Formula & Case & Theory & Computed gap of the thin slab with its surface states (before the step) [eV] & Computed gap of the thin slab with its surface states (at the transition state) [eV] & Computed gap of the thin slab with its surface states (after the step, with any gaseous product gone) [eV] \\
\hline
hydroxylated α-cristobalite SiO$_2$(101) (single silanols, 4.9 OH/nm²) & reaction O-GaMe2* + MeNH2 → O-GaMe(NHMe)* + CH4 (co-reactant's ligand exchange; following O-H* + GaMe3 → O-GaMe2* + CH4; the grafted Ga is bonded to one O and one OH of the surface), simulation cell of area 1.63 nm² & r²SCAN+rVV10 & 5.27 & 5.32 & 4.73 \\